Calculated properties

Compound & Symmetry & System & Theory & Result \\
\hline
Ba2MgPd4Sb3 & P-4m2 & neutral Pd vacancy (site 1 of 3), 40-atom cell & HSE & near-Fermi-level density of states (DOS, window half-width ≈ 0.4 eV) 0.368 states/eV per atom \\
CeTiGe & P4/nmm & - & GGA-PBEsol & mean atomic volume 21 Å³ per atom \\
AuCu2Pd2 & - & slab cut parallel to the (001) plane, thickness ≈ 9 Å, indexed as {110} in the underlying tetragonal cell, Zn substituted for the outermost Pd & HSE & work function φ 4.0 eV \\
trigonal MoN (molybdenum mononitride) & P3m1, No. 156 & substitutional iridium on the molybdenum site (IrMo), on 1 of 18 sublattice sites & r²SCAN & near-Fermi-level density of states (DOS, window half-width ≈ 0.4 eV) 0.487 states/eV per atom \\
triclinic S4SnW & P1, No. 1 & - & r²SCAN+rVV10 & mean atomic volume 21 Å³ per atom \\
tetragonal Ca2LaMg3 & P4/mmm, No. 123 & - & r²SCAN & near-Fermi-level density of states (DOS, window half-width ≈ 0.4 eV) 0.918 states/eV per atom \\
ordered Cs0.8K0.2H & - & slab cut parallel to the (11-20) plane, ~9 Å thick, indexed on the ordered crystal's axes & BEEF-vdW & electron affinity (EA) 1.5 eV \\
Hf2Sn & - & slab cut parallel to the (001) plane, thickness ≈ 14 Å, Nb substituted for the outermost Hf & WC & calculated band gap 0.0 eV \\
MgInGa4O8 & F-43m & - & GGA-PBEsol & mean atomic volume 11 Å³ per atom \\
Ga2AlPAs2 & Imm2 & (010) surface, 11.9 Å film & MS2 & electron affinity (EA) 4.2 eV \\
monoclinic Al2GaInN4(010) & C2/m, No. 12 & 7.5 Å thick layer & r²SCAN+D4 & work function φ 4.6 eV \\
Sb16TeSe5 & P2/m & - & HSEsol & calculated band gap 0.0 eV \\